DFT results

DFT-HSE06 run on Sn₄S₃O, two-dimensional crystal (remark: doubtful: it includes the strain energy of another functional's geometry) finished: ΔE_mix vs. isostructural 2D SnO and 2D SnS = 47.17 meV/atom
DFT-PBE run on Sn₄SO₃, two-dimensional crystal (remark: doubtful: it includes the strain energy of another functional's geometry) finished: ΔE_mix vs. isostructural 2D SnO and 2D SnS = 86.37 meV/atom